compound & space group & method & result \\
\hline
Ca$_3$La$_5$ & P4/mmm & DFT (r2SCAN) & magnetic moment 0.00 μB/atom \\
BaCuMgSe3 & Cmcm & hybrid DFT (HSE06) & calculated energy band gap 0.00 eV \\